Calculated properties

Formula	Space group	Case	Theory	Result	expt.
36H-SiC	P3m1	+4.5% uniaxial strain along [0001], other dimensions held	r2SCAN+D4	calculated direct gap Eg,dir 3.324 eV	unstrained SiC (3C, F-43m): smallest direct gap = 6.0 eV (298 K)
SrScS2	Imma	C2/m ordering	AM05	average DOS within approximately ±0.4 eV of the Fermi level 0.446 states/eV per atom	-
ordered PbZnSe0.5Te1.5	P-4m2	3 GPa	DFT (PBEsol)	power reflection coefficient at 589 nm 43.65 %; n(589 nm) 4.008; k (589 nm) 1.836; n(193 nm) 1.352; k (193 nm) 2.063	-
PtNi7	P-6m2	-	EAM (force field)	C44 58.97 GPa; Hill-averaged Poisson ratio 0.327; vL (polycrystal) 5.004 km/s; polycrystalline transverse sound velocity 2.536 km/s; Debye temperature from elastic wave velocities 379.2 K	-